Simulation summary

crystal; space group; case; functional; remark; result
Sc3Sb2Se; Immm; -; hybrid DFT (HSE06); -; formation energy -1.3 eV/atom
Ca5Se2I6; C2/m; -; r²SCAN+rVV10; doubtful; hole mass (harmonic mean over directions) 2.008 m_e
Sc2Cu2Ga; P4/mbm; -; PET-MAD-S 1.6 (machine-learned potential); -; lowest optical phonon at the zone centre (negative if imaginary) 86.40 cm⁻¹
CaSiCl6; R-3; -; DFT (r2SCAN); doubtful; hole mass (harmonic mean over directions) 4.356 m_e
TiAl3Cu12; Fmm2; +0.5% [100] uniaxial strain; DFT (r2SCAN); -; "lattice constant a 8.475 Å; lattice constant b 10.21 Å; lattice constant c 9.041 Å; density 7.569 g/cm³; mean distance to the nearest neighbour 2.531 Å; shortest distance from Cu to its first shell of neighbours 2.504 Å"
Mo2Ta2S3Te5; P3m1; -; vdW-DF2; -; net magnetic moment 0.1 μB/atom
C6H14Cl4CoSb2; P2_1/c; -; r²SCAN+D3(BJ); -; mean distance from the Sb site to its first shell of neighbours 1.669 Å
In4PAs2Sb; P-4m2; -; MACE-MPA-0 (machine-learned potential); -; bulk modulus 52 GPa
Rb2CdPbTe4; I-42m; -; PET-OMAD-S (machine-learned potential); -; "shear modulus (Hill average) 6.77 GPa; Young's modulus (Hill average) 18.00 GPa; elastic constant C11 28.42 GPa; elastic constant C12 13.00 GPa; elastic constant C13 9.20 GPa; elastic constant C33 40.13 GPa"
Sr4PdCuZn2; P-62m; -; hybrid DFT (HSE06); doubtful: it includes the strain energy of another functional's geometry; energy relative to the P-6m2 order 1.440 meV/atom
Ca2TeF2; P-3m1; -; hybrid DFT (HSE06); doubtful; hole mass (harmonic mean over directions) 0.571 m_e
Fe3Pt4Al; Pmmm; -; HISS; -; theoretical band gap 0.0 eV